First-principles data

PET-OMat-S (machine-learned potential) gives Cr3Pt13 in Amm2 (remark: not the ground state) a lowest optical phonon at the zone centre (negative if imaginary) of 72.95 cm⁻¹.